Computed values

In the lab, CuCl (F-43m) shows a shear modulus of 8.9 GPa and a Young's modulus of 24.8 GPa. Calculations on beta-CuCl with GFN1-xTB (tight binding) yield a shear modulus (Hill average) of 12.31 GPa, a Young's modulus (Hill average) of 34.54 GPa, an elastic constant C11 of 75.21 GPa, an elastic constant C12 of 51.57 GPa and an elastic constant C13 of 48.33 GPa. Calculations on L11 PdPt (R-3m) with DFT (PBEsol) yield a density of 17.00 g/cm³, a mean distance to the nearest neighbour of 2.748 Å, a lattice constant a of 2.748 Å, a lattice constant c of 13.51 Å and a mean distance from the Pd site to its 12 nearest neighbours of 2.751 Å. Calculations on ZrPtS4 (P2/m) with GLLB-SC yield a calculated smallest direct gap of 1.377 eV. Calculations on AsI3 (R-3) (at 0.5 GPa) with rev-vdW-DF2 yield an electron effective mass of 0.42 m_e.